Computed values

monoclinic LiSr2GeN2 (P21/m, No. 11); r²SCAN+rVV10; average volume per atom: 18.1 A^3/atom